First-principles data

## WSSe (space group P63mc), on the lattice of ReSSe
PBE+D3(BJ) results
average distance from each atom to its closest neighbor: 2.437 Å
average of the 6 shortest interatomic distances from the W site: 2.457 Å

## La2Ni7 (space group R-3m), +2% biaxial strain in the (0001) plane, other dimensions held
DFT-PBEsol results
average distance from each atom to its closest neighbor: 2.551 Å
min. Ni–1NN distance: 2.441 Å
maximum first-shell bond length around nickel: 2.876 Å